compound & space group & functional & result \\
\hline
Cl$_{3}$GaMg & No. 160 & at 0 K, r2SCAN & max. clamped EO coefficient r$_{ij}$ 14.81 pm/V; maximum clamped electro-optic figure of merit n³r 91.8 pm/V; maximum clamped n³r/ε (ε along the applied field) 5.90 pm/V \\
FO$_{2}$V & No. 7 & at 0 K, r2SCAN & max. clamped EO coefficient r$_{ij}$ 74.50 pm/V; maximum clamped electro-optic figure of merit n³r 944.8 pm/V; maximum clamped n³r/ε (ε along the applied field) 38.63 pm/V \\
TeZn & No. 216 & at 0 K, r2SCAN & max. clamped EO coefficient r$_{ij}$ 4.45 pm/V; maximum clamped electro-optic figure of merit n³r 98.0 pm/V; maximum clamped n³r/ε (ε along the applied field) 9.32 pm/V \\
Li3TaO4 & C2/m & at 0 K, the Pockels tensor & max. clamped EO coefficient r$_{ij}$ 0.00 pm/V; maximum clamped n³r/ε (ε along the applied field) 0.00 pm/V; maximum clamped electro-optic figure of merit n³r 0.0 pm/V \\
BaCsH$_{6}$Ir & No. 186 & at 0 K, r2SCAN & max. clamped EO coefficient r$_{ij}$ 4.14 pm/V; maximum clamped electro-optic figure of merit n³r 28.6 pm/V; clamped (n³r/ε)_max with ε along the field 3.12 pm/V \\
Ba$_{2}$FGa$_{2}$H$_{9}$ & No. 146 & at 0 K, r2SCAN & max. clamped EO coefficient r$_{ij}$ 13.77 pm/V; maximum clamped electro-optic figure of merit n³r 95.2 pm/V; maximum clamped n³r/ε (ε along the applied field) 4.39 pm/V \\
AlInSSe$_{2}$ & No. 160 & at 0 K, r2SCAN & max. clamped EO coefficient r$_{ij}$ 8.14 pm/V; maximum clamped electro-optic figure of merit n³r 104.9 pm/V; maximum clamped n³r/ε (ε along the applied field) 15.35 pm/V \\
B$_{3}$Ca$_{4}$LaO$_{10}$ & No. 8 & at 0 K, r2SCAN & max. clamped EO coefficient r$_{ij}$ 2.46 pm/V; maximum clamped electro-optic figure of merit n³r 13.3 pm/V; maximum clamped n³r/ε (ε along the applied field) 1.26 pm/V \\
BaCCsFO$_{3}$ & No. 187 & at 0 K, r2SCAN & max. clamped EO coefficient r$_{ij}$ 4.28 pm/V; maximum clamped electro-optic figure of merit n³r 17.2 pm/V; maximum clamped n³r/ε (ε along the applied field) 2.08 pm/V \\
Cs$_{2}$O$_{12}$Ta$_{3}$Tc & No. 160 & at 0 K, r2SCAN & max. clamped EO coefficient r$_{ij}$ 28.84 pm/V; maximum clamped electro-optic figure of merit n³r 329.3 pm/V; maximum clamped n³r/ε (ε along the applied field) 9.93 pm/V \\
CdLi$_{2}$P$_{2}$Zn & No. 160 & at 0 K, r2SCAN & max. clamped EO coefficient r$_{ij}$ 6.27 pm/V; maximum clamped electro-optic figure of merit n³r 168.7 pm/V; clamped (n³r/ε)_max with ε along the field 10.63 pm/V \\
AlKO$_{8}$W$_{2}$ & No. 164 & at 0 K, the Pockels tensor & max. clamped EO coefficient r$_{ij}$ 0.00 pm/V; maximum clamped n³r/ε (ε along the applied field) 0.00 pm/V; maximum clamped electro-optic figure of merit n³r 0.0 pm/V \\
CsAu(IO3)4 & C2 & at 0 K, r2SCAN & max. clamped EO coefficient r$_{ij}$ 16.27 pm/V; maximum clamped electro-optic figure of merit n³r 109.7 pm/V; clamped (n³r/ε)_max with ε along the field 11.62 pm/V \\
α-CdSO4 & Pmn21 & at 0 K, r2SCAN+rVV10 & max. clamped EO coefficient r$_{ij}$ 1.47 pm/V; maximum clamped electro-optic figure of merit n³r 7.7 pm/V; clamped (n³r/ε)_max with ε along the field 0.95 pm/V \\
GaNaSeTe & No. 9 & at 0 K, r2SCAN & max. clamped EO coefficient r$_{ij}$ 5.01 pm/V; maximum clamped electro-optic figure of merit n³r 70.4 pm/V; clamped (n³r/ε)_max with ε along the field 7.70 pm/V \\
H$_{2}$OSb$_{4}$Sr$_{8}$ & No. 139 & at 0 K, the Pockels tensor & max. clamped EO coefficient r$_{ij}$ 0.00 pm/V; clamped (n³r/ε)_max with ε along the field 0.00 pm/V; maximum clamped electro-optic figure of merit n³r 0.00 pm/V \\
KBiP2Se6 & P21 & at 0 K, r2SCAN+rVV10 & max. clamped EO coefficient r$_{ij}$ 27.13 pm/V; maximum clamped electro-optic figure of merit n³r 627.6 pm/V; maximum clamped n³r/ε (ε along the applied field) 22.33 pm/V \\
defect chalcopyrite CdGa$_{2}$Te$_{4}$ & - & at 0 K, r2SCAN+rVV10 & max. clamped EO coefficient r$_{ij}$ 6.41 pm/V; maximum clamped electro-optic figure of merit n³r 165.1 pm/V; clamped (n³r/ε)_max with ε along the field 14.47 pm/V \\
MoO$_{5}$Te & No. 4 & at 0 K, r2SCAN+rVV10 & max. clamped EO coefficient r$_{ij}$ 19.00 pm/V; maximum clamped electro-optic figure of merit n³r 202.5 pm/V; clamped (n³r/ε)_max with ε along the field 9.33 pm/V \\
H$_{3}$I$_{3}$OPb & No. 146 & at 0 K, r2SCAN & max. clamped EO coefficient r$_{ij}$ 9.84 pm/V; maximum clamped electro-optic figure of merit n³r 69.3 pm/V; clamped (n³r/ε)_max with ε along the field 10.62 pm/V \\
AlCs$_{2}$H$_{5}$ & No. 107 & at 0 K, r2SCAN & max. clamped EO coefficient r$_{ij}$ 5.38 pm/V; maximum clamped electro-optic figure of merit n³r 28.1 pm/V; clamped (n³r/ε)_max with ε along the field 3.72 pm/V \\
KNaO$_{5}$Ti$_{2}$ & No. 8 & at 0 K, r2SCAN & max. clamped EO coefficient r$_{ij}$ 1.31 pm/V; maximum clamped electro-optic figure of merit n³r 9.0 pm/V; clamped (n³r/ε)_max with ε along the field 1.08 pm/V \\
KRbSe$_{2}$Te & No. 14 & at 0 K, the Pockels tensor & max. clamped EO coefficient r$_{ij}$ 0.00 pm/V; maximum clamped n³r/ε (ε along the applied field) 0.00 pm/V; maximum clamped electro-optic figure of merit n³r 0.0 pm/V \\
K$_{4}$LiNb$_{3}$O$_{10}$ & No. 8 & at 0 K, r2SCAN & max. clamped EO coefficient r$_{ij}$ 22.50 pm/V; maximum clamped electro-optic figure of merit n³r 157.9 pm/V; clamped (n³r/ε)_max with ε along the field 7.80 pm/V \\
F$_{4}$LiNbO & No. 5 & at 0 K, r2SCAN & max. clamped EO coefficient r$_{ij}$ 21.18 pm/V; maximum clamped electro-optic figure of merit n³r 112.0 pm/V; maximum clamped n³r/ε (ε along the applied field) 14.04 pm/V \\
AsCs$_{3}$HgS & No. 186 & at 0 K, r2SCAN+rVV10 & max. clamped EO coefficient r$_{ij}$ 3.49 pm/V; maximum clamped electro-optic figure of merit n³r 30.6 pm/V; clamped (n³r/ε)_max with ε along the field 3.50 pm/V \\
LaNbO$_{6}$Ti & No. 14 & at 0 K, the Pockels tensor & max. clamped EO coefficient r$_{ij}$ 0.00 pm/V; maximum clamped n³r/ε (ε along the applied field) 0.00 pm/V; maximum clamped electro-optic figure of merit n³r 0.0 pm/V \\
KZnAsO4 & Cc & at 0 K, r2SCAN & max. clamped EO coefficient r$_{ij}$ 2.22 pm/V; maximum clamped electro-optic figure of merit n³r 10.3 pm/V; maximum clamped n³r/ε (ε along the applied field) 1.61 pm/V \\
BBeLiN$_{2}$ & No. 8 & at 0 K, r2SCAN & max. clamped EO coefficient r$_{ij}$ 5.40 pm/V; maximum clamped electro-optic figure of merit n³r 45.8 pm/V; clamped (n³r/ε)_max with ε along the field 6.84 pm/V \\
K$_{6}$S$_{4}$Zn & No. 186 & at 0 K, r2SCAN+rVV10 & max. clamped EO coefficient r$_{ij}$ 2.36 pm/V; maximum clamped electro-optic figure of merit n³r 14.9 pm/V; maximum clamped n³r/ε (ε along the applied field) 2.15 pm/V \\
As$_{2}$AuI$_{8}$Li & No. 2 & at 0 K, the Pockels tensor & max. clamped EO coefficient r$_{ij}$ 0.00 pm/V; clamped (n³r/ε)_max with ε along the field 0.00 pm/V; maximum clamped electro-optic figure of merit n³r 0.00 pm/V \\
Ag$_{3}$O$_{4}$V & No. 31 & at 0 K, r2SCAN & max. clamped EO coefficient r$_{ij}$ 3.48 pm/V; maximum clamped electro-optic figure of merit n³r 44.2 pm/V; maximum clamped n³r/ε (ε along the applied field) 4.24 pm/V \\